Calculated properties

- (2×1) Si(100) with H on every dimer atom, one each, etch step (*Si)SiF3 + HF(g) + NH3(g) → *SiH + NH3(g) + SiF4(g) (HF breaking the last Si-Si back bond, with NH3 as the proton's relay; once the site has reacted with 2 HF), 1.18 nm² supercell: ωB97M-V//r²SCAN+rVV10 with a CCSD(T) cluster correction (remark: r2SCAN+rVV10 missed its lab check on barriers; a higher saddle may lie on the way) activation barrier from an intermediate 0.58 eV, E_TS − E_separated reactants -0.18 eV, backward barrier from the adsorbed product state 1.87 eV, overall barrier including desorption (largest rise from any state to a later one) 0.67 eV
- dried amorphous SiO2, with strained, exposed Si and 1.4 free OH per nm², reaction O-H* + GeH4 → O-GeH3* + H2, 1.45 nm² cell: ωB97M-V//r²SCAN+rVV10 (remark: r2SCAN+rVV10 missed its lab check on barriers; one patch of a glass that a learned potential made; the slab has a lower form) activation barrier from the adsorbed state 2.06 eV, energy of the transition state with respect to the separated reactants 1.71 eV